Computed values

DFT (PBEsol) run on Ge2ZrHfO6 in P4/mmm (remark: doubtful: it includes the strain energy of another functional's geometry) finished: E_f = -2.12 eV atom⁻¹
DFT (PBE) run on NbMnB in P-62m finished: E_f = -0.60 eV atom⁻¹
DFT-LDA run on TaTiN in P31m (remark: doubtful: it includes the strain energy of another functional's geometry) finished: E_f = -1.58 eV atom⁻¹
DFT (r2SCAN) run on Hf6TaC4N3 in R3m finished: E_f = -1.36 eV atom⁻¹
PET-OMat-S (machine-learned potential) run on Sn5S2Se3 in R-3m finished: E_f = -0.43 eV atom⁻¹
DFT (r2SCAN) run on ordered Cd0.5Hg0.5Te in R3m finished: E_f = -0.38 eV atom⁻¹
DFT (PBEsol) run on ordered Zn0.5Hg0.5S in P4/mmm finished: E_f = -0.23 eV atom⁻¹
LAK run on PbCuO2 in P4/nmm (remark: doubtful: it includes the strain energy of another functional's geometry) finished: E_f = -1.05 eV atom⁻¹
LAK run on RuAgCuIn in Pmmm (remark: doubtful: it includes the strain energy of another functional's geometry) finished: E_f = 0.23 eV atom⁻¹
PBE+U run on Ag8Cu3Cr2O10 in Cm finished: E_f = -0.71 eV atom⁻¹
DFT (PBE) run on HfNbTi2O8 in P422 (remark: doubtful: it includes the strain energy of another functional's geometry) finished: E_f = -3.12 eV atom⁻¹
DFT (PBEsol) run on Sn2Ge3Si3 in P3m1 finished: E_f = 0.10 eV atom⁻¹
PET-OMAD-S (machine-learned potential) run on ordered HfSe0.75S1.25 in P3m1 (remark: doubtful: it includes the strain energy of another functional's geometry) finished: E_f = -1.50 eV atom⁻¹
DFT (PBE) run on Ti2V2Pt4Al7 in I4/mmm finished: E_f = -0.56 eV atom⁻¹
DFT (PBEsol) run on Sc2InAlN4 in I-4m2 finished: E_f = -1.21 eV atom⁻¹
WC run on ordered Ta0.5Nb0.5N in Pmmn (remark: doubtful: it includes the strain energy of another functional's geometry) finished: E_f = -1.12 eV atom⁻¹
DFT (PBEsol) run on Ag3Cu3SnGe in Pmm2 finished: E_f = 0.05 eV atom⁻¹
DFT (PBEsol) run on TiTlAlAs2 in P-4m2 finished: E_f = -0.20 eV atom⁻¹
PBE+D3(BJ) run on ZnSnO2 in Imma finished: E_f = -1.18 eV atom⁻¹
PET-OMat-S+D3(BJ) (machine-learned potential) run on InVC2 in P63mc finished: E_f = 0.71 eV atom⁻¹
DFT (PBE) run on CrCdTe2 in R3m finished: E_f = -0.13 eV atom⁻¹
DFT (r2SCAN) run on AlCu in R-3m finished: E_f = -0.12 eV atom⁻¹ [experiment: AlCu (C2/m): formation enthalpy -9.8 kcal/mol (298 K)]
MACE-MPA-0+D3(BJ) (machine-learned potential) run on Hf3GeO8 in C2/m finished: E_f = -3.24 eV atom⁻¹
MACE-MPA-0 (machine-learned potential) run on SnSiO4 in P21 finished: E_f = -2.23 eV atom⁻¹